Computed values

crystal & symmetry & case & functional & result \\
\hline
Cu2PS4 & I-42m & +1.2% biaxial strain in the (001) plane & HSE06 & theoretical band gap E$_{g}$ 0.00 eV \\
SnCdS$_{2}$ & P3m1 & lattice parameters set to SnHgS$_{2}$ values & N12-SX & theoretical band gap E$_{g}$ 0.00 eV \\
SrAgSCl & P4/nmm & - & LDA & theoretical minimum vertical band gap 1.059 eV \\
SbN9 & R-3 & at 8 GPa & ωB97X & theoretical minimum vertical band gap 7.092 eV \\